Calculated properties

r²SCAN run on a-InGaZnO4 (cooling rate 270 K/ps), O atom (bonded to 2 In, 1 Ga and 1 Zn at 1.88 to 2.36 Å), defect-free, quenched sample 7 (remark: such values missed their lab check; a learned potential made the glass) finished: ¹⁷O quadrupolar coupling constant C_Q = 2.74 MHz, η (EFG) = 0.37